Calculated properties

compound	symmetry	system	functional	remark	E_form [eV]
orthorhombic SrAl2S4	Cccm, no. 66	neutral missing sulfur atom (v_S) (site 2 of 2), 28-atom cell, from the pure elements	PET-OMat-S+D3(BJ) (machine-learned potential)	-	3.84
Nb2Pt3S6Se4	P3m1	neutral S vacancy (site 1 of 6), 45-atom cell, from the pure elements	rVV10	-	1.97
ScPdZn4	F-43m	neutral Sc-on-Zn antisite, 24-atom cell, from the pure elements	MACE-MPA-0 (machine-learned potential)	-	1.11
SbP	P-1	neutral O interstitial, 36-atom cell, Sb-rich	SevenNet-l3i5 (machine-learned potential)	doubtful: it includes the strain energy of another functional's geometry	-1.77
Y3Zn2Al7	R-3m	neutral Zn-on-Al antisite (6-fold site), 48-atom cell, from the pure elements	HSE06 hybrid DFT	doubtful: it includes the strain energy of another functional's geometry	-0.01
RuZnSn4	I4/mcm	neutral Zn vacancy, 24-atom cell, from the pure elements	r2SCAN meta-GGA	doubtful	-0.08
orthorhombic Mg3MnN3	Cmcm, no. 63	neutral missing manganese atom (v_Mn), 28-atom cell, from the pure elements	r2SCAN+rVV10	-	5.26
tetragonal ScRu2Ge2	I4/mmm, no. 139	neutral ruthenium on the scandium site (Ru_Sc), 25-atom cell, from the pure elements	PET-OMat-S (machine-learned potential)	-	4.05
monoclinic Ti3GeO8	P2, no. 3	neutral missing oxygen atom (v_O) (site 3 of 4), 24-atom cell, from the pure elements	DFT (PBEsol)	-	3.85
monoclinic Ag2SnSb	P21/m, no. 11	neutral tin on the silver site (Sn_Ag) (site 1 of 2), 32-atom cell, from the pure elements	DFT (PBEsol)	-	0.31
orthorhombic Ba4PdZn3	Pmm2, no. 25	neutral missing zinc atom (v_Zn) (site 1 of 3), 32-atom cell, from the pure elements	r2SCAN meta-GGA	-	0.59
rhombohedral Sc2AuAl3	R-3m, no. 166	neutral gold on the scandium site (Au_Sc), 24-atom cell, from the pure elements	BEEF-vdW	doubtful: it includes the strain energy of another functional's geometry	1.02